Relaxed structures from a DFT study of Cu on Zn's site at the Zn core of the 30° Shockley partial in ZnS (F-43m)

They can include metastable forms and reference structures, such as a clean host or a free molecule. Learned potentials proposed many of the starting structures, and made any amorphous part.

The defect in the dipole's cell (CuS288Zn287, charge +1), relaxed in r2SCAN:
576
Lattice="20.4859 -18.6917 0.9476 19.2474 18.6917 -1.1336 0 0 15.2456" pbc="T T T"
Zn 12.667 9.687 -0.463
Zn 25.895 9.745 -0.533
S 12.69 12.039 -0.462
S 25.89 12.066 -0.492
S 21.549 5.827 -0.365
Zn 17.107 6.574 -0.364
Zn 23.736 6.622 -0.427
S 17.094 8.915 -0.4
S 23.707 8.951 -0.447
Zn 19.298 9.701 -0.397
S 19.313 12.04 -0.38
Zn 14.907 12.801 -0.391
Zn 21.513 12.835 -0.41
Zn 21.629 3.493 -0.277
S 21.558 15.17 -0.347
Zn 17.177 15.934 -0.306
S 17.452 -0.406 -0.06
S 24.1 -0.371 -0.056
Zn 19.633 0.382 -0.083
Zn 13.018 0.357 0.037
Cu 26.259 0.419 -0.035
S 22.018 -3.498 0.102
Zn 17.582 -2.734 0.109
Zn 24.212 -2.67 0.116
S 15.398 -3.526 0.195
S 28.743 -3.437 0.218
Zn 15.455 -5.852 0.263
Zn 28.733 -5.804 0.305
S 13.27 -6.656 0.374
Zn 11.031 -2.834 0.473
Zn 30.97 -2.757 0.536
Zn 8.844 -5.876 0.551
S 8.833 -3.558 0.628
S 35.444 -3.546 0.623
Zn 4.509 -2.716 0.732
S 11.025 -0.558 0.775
S 4.618 -0.378 0.828
S 31.145 -0.383 0.791
S 37.781 -0.416 0.754
Zn 8.949 0.41 0.817
Zn 35.605 0.378 0.799
Zn 2.437 0.408 0.897
S 35.752 2.707 0.98
S 9.292 2.712 1.15
Zn 4.826 3.525 1.068
Zn 31.453 3.592 1.106
S 31.446 5.895 1.179
Zn 7.109 6.619 1.221
Zn 29.174 0.632 1.266
S 29.247 2.88 1.331
Zn 27.011 6.67 1.343
Zn 11.559 3.396 1.434
S 11.554 5.761 1.402
S 13.773 8.903 1.45
S 27.006 8.984 1.364
Zn 24.8 12.85 1.424
Zn 24.909 3.511 1.504
S 18.236 5.819 1.549
S 24.846 5.849 1.476
Zn 13.766 6.552 1.491
Zn 20.435 6.599 1.537
S 20.407 8.934 1.508
Zn 15.983 9.682 1.502
Zn 22.603 9.724 1.464
S 16.007 12.027 1.514
S 22.605 12.056 1.49
Zn 18.215 12.813 1.529
S 16.118 2.702 1.604
S 22.736 2.714 1.637
Zn 18.315 3.486 1.632
S 18.268 15.153 1.592
Zn 20.476 15.957 1.57
S 20.732 -0.396 1.844
Zn 16.382 0.382 1.844
Zn 22.927 0.377 1.774
S 14.234 -0.431 1.917
S 27.32 -0.407 1.874
S 23.092 -15.95 2.011
S 18.69 -3.507 2.025
S 25.361 -3.485 2.038
Zn 20.885 -2.723 1.988
Zn 18.707 -15.179 2.054
S 18.767 -12.848 2.128
S 25.375 -12.829 2.099
Zn 20.97 -12.055 2.096
S 20.991 -9.721 2.122
Zn 23.195 -8.938 2.121
S 23.189 -6.601 2.093
Zn 18.755 -5.836 2.101
Zn 25.392 -5.821 2.124
Zn 14.305 -2.756 2.11
Zn 27.572 -2.719 2.099
Zn 14.406 -12.045 2.214
S 27.62 -9.725 2.179
Zn 16.588 -8.946 2.176
S 16.559 -6.619 2.17
S 29.848 -6.607 2.227
S 14.39 -9.728 2.262
Zn 29.835 -8.967 2.274
Zn 12.172 -5.946 2.306
S 12.168 -3.648 2.314
Zn 9.962 -8.961 2.39
S 9.953 -6.647 2.439
Zn 32.069 -5.873 2.384
S 32.108 -3.514 2.441
Zn 34.345 -2.769 2.529
Zn 7.771 -2.722 2.547
S 5.576 -3.514 2.627
S 7.813 -0.389 2.678
S 34.473 -0.422 2.688
Zn 32.325 0.419 2.713
Zn 38.892 0.387 2.665
S 1.344 -0.395 2.802
Zn 5.667 0.425 2.763
Zn 34.689 3.514 2.893
S 32.48 2.731 2.994
S 5.923 2.75 2.979
Zn 8.168 3.492 3.048
S 8.213 5.833 3.136
Zn 30.341 6.664 3.098
Zn 28.108 3.625 3.244
S 28.136 5.922 3.242
S 10.454 8.922 3.247
Zn 10.443 6.564 3.289
Zn 12.667 9.686 3.347
Zn 25.895 9.746 3.279
S 12.69 12.039 3.347
S 25.891 12.067 3.318
S 12.762 2.668 3.385
S 14.905 5.803 3.408
S 21.547 5.828 3.448
Zn 17.112 6.58 3.447
Zn 23.733 6.622 3.379
S 17.096 8.919 3.411
S 23.707 8.951 3.366
Zn 19.299 9.703 3.414
S 19.313 12.041 3.432
Zn 14.907 12.801 3.418
Zn 21.513 12.835 3.403
S 25.997 2.744 3.461
Zn 14.968 3.466 3.484
Zn 21.623 3.496 3.525
S 21.557 15.17 3.467
Zn 17.177 15.935 3.503
S 19.435 2.712 3.556
S 24.016 -0.4 3.743
Zn 19.627 0.386 3.737
Zn 26.153 0.434 3.689
S 11.014 -0.568 3.819
S 17.446 -0.402 3.781
Zn 13.097 0.373 3.773
Zn 21.997 -15.169 3.923
S 22.01 -3.501 3.909
Zn 17.583 -2.73 3.928
Zn 24.211 -2.728 3.918
S 19.789 -15.969 3.952
S 22.065 -12.834 3.996
Zn 17.68 -12.061 4.04
Zn 24.275 -12.052 4.007
S 24.304 -9.711 4.029
Zn 19.886 -8.945 4.028
S 19.867 -6.613 4.007
S 26.524 -6.589 4.042
Zn 22.067 -5.834 3.99
S 15.399 -3.522 4.026
S 28.755 -3.456 4.043
S 15.479 -12.854 4.107
S 17.686 -9.732 4.074
Zn 26.514 -8.938 4.076
Zn 15.453 -5.85 4.083
Zn 28.737 -5.824 4.12
Zn 13.287 -8.971 4.185
S 13.268 -6.655 4.22
Zn 11.041 -2.833 4.19
S 11.078 -9.716 4.284
Zn 8.845 -5.872 4.356
S 8.841 -3.553 4.423
S 35.443 -3.545 4.432
Zn 30.985 -2.776 4.35
Zn 4.509 -2.72 4.549
S 31.18 -0.402 4.616
S 37.778 -0.415 4.559
Zn 9.036 0.392 4.555
Zn 35.601 0.379 4.602
S 4.61 -0.383 4.67
Zn 2.432 0.408 4.724
S 35.749 2.708 4.789
Zn 4.821 3.526 4.887
Zn 31.457 3.587 4.915
S 9.315 2.694 4.955
S 31.443 5.888 4.99
Zn 7.106 6.623 5.034
Zn 29.231 0.612 5.084
S 29.246 2.862 5.144
Zn 11.572 3.397 5.238
S 11.557 5.761 5.213
Zn 27.017 6.675 5.158
S 27.01 8.987 5.175
Zn 24.805 12.855 5.236
S 24.847 5.855 5.288
Zn 13.768 6.552 5.302
Zn 20.43 6.599 5.349
S 13.773 8.903 5.261
S 20.407 8.934 5.319
Zn 15.982 9.682 5.313
Zn 22.602 9.727 5.276
S 16.006 12.027 5.325
S 22.61 12.059 5.301
Zn 18.214 12.812 5.34
S 16.105 2.699 5.418
Zn 18.306 3.48 5.447
Zn 24.889 3.532 5.357
S 18.232 5.815 5.361
S 18.264 15.152 5.402
Zn 20.47 15.954 5.381
S 22.73 2.717 5.451
Zn 22.908 0.393 5.629
S 14.12 -0.415 5.748
S 20.736 -0.402 5.655
S 27.316 -0.388 5.66
Zn 16.308 0.376 5.664
S 23.089 -15.95 5.826
S 18.697 -3.512 5.836
Zn 20.888 -2.731 5.804
Zn 18.706 -15.179 5.863
S 18.765 -12.848 5.939
S 25.374 -12.828 5.915
Zn 20.969 -12.055 5.906
S 20.989 -9.72 5.933
Zn 23.194 -8.939 5.932
S 23.187 -6.6 5.904
Zn 18.758 -5.841 5.913
Zn 25.393 -5.832 5.936
S 25.356 -3.486 5.853
Zn 14.28 -2.742 5.921
Zn 27.567 -2.743 5.902
Zn 14.406 -12.058 6.024
S 27.619 -9.722 5.991
Zn 16.591 -8.952 5.987
S 16.565 -6.627 5.98
S 29.852 -6.612 6.044
S 14.396 -9.744 6.073
Zn 29.836 -8.972 6.088
Zn 12.147 -5.864 6.12
S 12.102 -3.536 6.131
Zn 9.967 -8.95 6.201
Zn 32.074 -5.879 6.198
S 9.95 -6.632 6.251
S 32.115 -3.521 6.259
Zn 34.352 -2.772 6.342
S 5.595 -3.506 6.438
Zn 7.802 -2.731 6.356
S 7.94 -0.392 6.467
S 34.488 -0.424 6.502
Zn 32.348 0.422 6.539
Zn 38.881 0.389 6.474
S 1.328 -0.397 6.614
Zn 5.751 0.409 6.562
Zn 34.693 3.516 6.706
S 5.939 2.74 6.786
S 32.482 2.733 6.807
Zn 8.178 3.491 6.849
S 8.216 5.833 6.942
Zn 30.342 6.663 6.91
Zn 28.114 3.622 7.066
S 28.137 5.917 7.054
Zn 10.444 6.563 7.1
S 10.455 8.92 7.06
Zn 25.894 9.744 7.091
S 25.889 12.064 7.131
S 12.738 2.649 7.204
S 14.898 5.792 7.221
Zn 23.731 6.623 7.197
S 17.093 8.915 7.222
S 23.707 8.95 7.177
Zn 12.668 9.685 7.16
Zn 19.297 9.702 7.226
S 12.692 12.036 7.161
S 19.312 12.04 7.242
Zn 14.909 12.8 7.231
Zn 21.512 12.835 7.213
S 26 2.744 7.279
Zn 14.952 3.451 7.301
Zn 21.618 3.499 7.349
S 21.546 5.829 7.259
Zn 17.106 6.575 7.259
S 21.557 15.171 7.276
Zn 17.179 15.934 7.316
S 19.435 2.711 7.367
Zn 19.626 0.385 7.543
Zn 26.155 0.437 7.535
S 17.449 -0.407 7.564
S 24.019 -0.399 7.561
Zn 21.994 -15.167 7.735
S 22.009 -3.501 7.726
Zn 17.58 -2.735 7.733
Zn 24.208 -2.733 7.743
Zn 13.018 0.357 7.659
S 19.785 -15.968 7.762
S 22.064 -12.833 7.808
Zn 24.273 -12.047 7.819
S 24.304 -9.708 7.841
Zn 19.886 -8.945 7.842
S 19.867 -6.613 7.822
Zn 22.067 -5.836 7.806
S 15.397 -3.528 7.818
S 28.753 -3.444 7.848
S 15.479 -12.853 7.922
Zn 17.681 -12.06 7.853
S 17.686 -9.731 7.889
Zn 26.515 -8.937 7.89
S 26.525 -6.586 7.855
Zn 15.453 -5.854 7.886
Zn 28.738 -5.82 7.931
Zn 13.287 -8.974 7.981
S 13.268 -6.658 7.997
S 11.077 -9.718 8.093
Zn 11.031 -2.834 8.095
Zn 8.843 -5.877 8.174
S 35.446 -3.546 8.246
Zn 30.989 -2.775 8.163
S 8.833 -3.559 8.251
Zn 4.509 -2.716 8.355
S 11.026 -0.558 8.394
S 31.184 -0.4 8.428
S 37.784 -0.416 8.375
Zn 8.951 0.41 8.441
Zn 35.61 0.379 8.418
S 4.617 -0.378 8.45
Zn 2.436 0.408 8.518
S 35.751 2.708 8.601
Zn 4.826 3.525 8.691
Zn 31.462 3.594 8.731
S 9.292 2.711 8.773
S 31.444 5.894 8.803
Zn 7.11 6.618 8.844
Zn 29.249 0.62 8.935
S 29.252 2.869 8.963
S 11.554 5.76 9.026
Zn 27.015 6.668 8.975
S 27.005 8.98 8.986
Zn 24.799 12.85 9.047
Zn 11.559 3.396 9.058
S 24.845 5.849 9.1
Zn 13.766 6.551 9.114
S 13.773 8.902 9.074
S 20.406 8.934 9.131
Zn 15.983 9.682 9.125
Zn 22.601 9.725 9.088
S 16.007 12.027 9.138
S 22.605 12.057 9.112
S 16.117 2.702 9.228
Zn 24.89 3.527 9.193
S 18.235 5.819 9.172
Zn 20.432 6.6 9.164
Zn 18.215 12.813 9.152
S 18.268 15.153 9.215
Zn 20.476 15.957 9.193
S 22.729 2.714 9.264
Zn 18.313 3.487 9.26
S 14.234 -0.431 9.54
S 20.728 -0.399 9.469
S 27.321 -0.38 9.465
Zn 16.381 0.382 9.47
Zn 22.906 0.39 9.463
S 23.091 -15.95 9.633
S 18.689 -3.507 9.648
Zn 20.882 -2.728 9.622
Zn 18.708 -15.179 9.676
S 18.767 -12.848 9.75
S 25.375 -12.829 9.722
Zn 20.971 -12.054 9.718
S 20.991 -9.72 9.745
Zn 23.195 -8.938 9.745
S 23.19 -6.599 9.717
Zn 18.754 -5.837 9.726
S 25.36 -3.483 9.667
Zn 14.304 -2.757 9.733
Zn 27.571 -2.738 9.719
Zn 14.406 -12.046 9.837
S 27.62 -9.725 9.802
Zn 16.587 -8.946 9.799
S 16.558 -6.62 9.793
Zn 25.395 -5.828 9.752
S 14.389 -9.729 9.885
Zn 29.836 -8.971 9.899
S 29.851 -6.61 9.854
Zn 12.171 -5.947 9.929
S 12.167 -3.649 9.937
Zn 9.962 -8.962 10.014
Zn 32.073 -5.879 10.01
S 9.952 -6.649 10.062
S 32.116 -3.521 10.07
S 5.575 -3.514 10.249
Zn 34.351 -2.772 10.155
Zn 7.77 -2.722 10.169
S 7.813 -0.389 10.3
S 34.493 -0.425 10.313
Zn 38.893 0.388 10.287
S 1.345 -0.394 10.425
Zn 5.667 0.425 10.385
Zn 32.357 0.424 10.356
Zn 34.695 3.517 10.517
S 32.486 2.736 10.619
S 5.923 2.75 10.602
Zn 8.168 3.491 10.671
Zn 30.342 6.663 10.727
S 8.213 5.833 10.759
Zn 28.112 3.621 10.896
S 28.138 5.918 10.868
Zn 10.443 6.564 10.913
S 10.454 8.922 10.871
Zn 25.894 9.746 10.902
S 25.891 12.067 10.94
S 12.762 2.667 11.008
S 14.905 5.803 11.032
Zn 23.731 6.622 11.013
S 17.096 8.919 11.034
S 23.707 8.951 10.987
Zn 12.668 9.685 10.972
Zn 19.299 9.703 11.038
S 12.691 12.037 10.974
Zn 14.908 12.8 11.043
Zn 21.512 12.835 11.026
S 26.003 2.737 11.097
Zn 14.967 3.466 11.108
S 21.547 5.826 11.071
Zn 17.112 6.58 11.072
S 19.313 12.041 11.055
S 21.556 15.17 11.09
Zn 17.178 15.934 11.128
S 19.436 2.711 11.18
Zn 21.625 3.494 11.173
S 11.012 -0.568 11.445
S 17.448 -0.402 11.405
S 24.029 -0.396 11.376
Zn 13.095 0.372 11.396
Zn 19.631 0.385 11.375
Zn 26.177 0.426 11.399
Zn 21.997 -15.169 11.545
S 22.011 -3.499 11.535
S 19.789 -15.969 11.574
S 22.066 -12.834 11.619
Zn 24.276 -12.05 11.63
S 19.868 -6.612 11.63
Zn 22.068 -5.832 11.618
S 15.399 -3.522 11.649
Zn 17.584 -2.73 11.554
Zn 24.211 -2.725 11.564
S 15.481 -12.852 11.729
Zn 17.683 -12.059 11.663
S 17.687 -9.73 11.697
S 24.305 -9.71 11.652
Zn 19.887 -8.944 11.652
Zn 26.515 -8.935 11.7
S 26.526 -6.586 11.667
Zn 15.453 -5.849 11.707
Zn 28.737 -5.814 11.742
S 28.754 -3.444 11.657
Zn 13.287 -8.97 11.809
S 13.268 -6.654 11.843
Zn 11.04 -2.832 11.814
S 11.078 -9.717 11.907
Zn 8.845 -5.872 11.979
S 8.841 -3.553 12.045
Zn 30.987 -2.766 11.973
S 35.444 -3.546 12.058
Zn 4.508 -2.719 12.172
S 31.194 -0.397 12.234
S 37.784 -0.415 12.184
Zn 9.036 0.392 12.178
Zn 35.608 0.379 12.232
S 4.61 -0.382 12.293
Zn 2.432 0.408 12.347
S 35.752 2.709 12.413
Zn 4.821 3.527 12.51
Zn 31.454 3.589 12.545
S 9.314 2.694 12.578
S 31.448 5.891 12.614
Zn 29.237 0.603 12.732
Zn 7.107 6.624 12.657
S 29.256 2.862 12.778
S 11.557 5.761 12.836
Zn 27.013 6.676 12.787
S 27.01 8.991 12.796
Zn 11.572 3.396 12.861
S 24.848 5.851 12.908
Zn 13.768 6.552 12.926
S 13.773 8.902 12.885
S 20.407 8.933 12.942
Zn 15.983 9.682 12.937
Zn 22.602 9.727 12.899
S 16.006 12.026 12.949
S 22.61 12.06 12.923
Zn 24.805 12.855 12.858
S 16.105 2.699 13.041
Zn 24.913 3.519 13.039
S 18.233 5.814 12.984
Zn 20.432 6.598 12.975
Zn 18.214 12.812 12.964
S 18.264 15.152 13.027
Zn 20.471 15.954 13.005
S 22.741 2.709 13.075
Zn 18.308 3.479 13.073
S 20.753 -0.397 13.279
S 27.328 -0.364 13.299
Zn 16.308 0.375 13.288
Zn 22.95 0.377 13.316
S 23.088 -15.95 13.449
Zn 20.892 -2.724 13.437
S 14.12 -0.415 13.371
Zn 18.708 -15.178 13.487
S 25.374 -12.828 13.537
Zn 20.971 -12.053 13.529
S 23.19 -6.598 13.528
Zn 18.761 -5.839 13.537
S 18.7 -3.51 13.459
S 25.361 -3.479 13.479
Zn 14.28 -2.742 13.544
Zn 27.561 -2.687 13.515
S 18.767 -12.847 13.561
Zn 14.409 -12.056 13.648
S 20.99 -9.719 13.556
S 27.62 -9.721 13.614
Zn 16.593 -8.95 13.61
Zn 23.195 -8.935 13.555
S 16.567 -6.625 13.603
Zn 25.394 -5.817 13.562
S 14.399 -9.741 13.696
Zn 29.835 -8.967 13.71
S 29.849 -6.607 13.665
Zn 12.148 -5.863 13.744
Zn 9.967 -8.949 13.825
Zn 32.071 -5.873 13.821
S 12.102 -3.535 13.754
S 9.951 -6.631 13.874
S 32.111 -3.517 13.884
Zn 34.347 -2.77 13.966
Zn 7.802 -2.731 13.979
S 5.595 -3.506 14.061
S 7.939 -0.391 14.09
S 34.488 -0.423 14.127
Zn 38.882 0.389 14.1
S 1.329 -0.398 14.239
Zn 5.751 0.409 14.185
Zn 32.345 0.421 14.17
Zn 34.693 3.517 14.33
S 5.939 2.741 14.408
S 32.487 2.735 14.432
Zn 8.178 3.491 14.472
Zn 30.343 6.667 14.533
S 8.216 5.834 14.565
Zn 28.074 3.629 14.69
S 28.142 5.929 14.675
Zn 10.444 6.565 14.723
S 10.455 8.923 14.681
S 12.738 2.649 14.826
S 14.899 5.792 14.844
S 26.015 2.697 14.897
Zn 14.952 3.451 14.924
S 19.439 2.71 14.988
S 19.786 -15.968 15.386
Zn 21.994 -15.167 15.358
S 22.064 -12.833 15.431
Zn 24.274 -12.047 15.442
S 19.87 -6.612 15.445
Zn 22.07 -5.827 15.428
S 15.482 -12.852 15.545
Zn 17.683 -12.059 15.476
S 17.687 -9.73 15.511
S 24.304 -9.708 15.463
Zn 19.888 -8.943 15.464
Zn 26.515 -8.933 15.512
S 26.525 -6.586 15.477
Zn 13.289 -8.971 15.604
S 11.081 -9.713 15.716
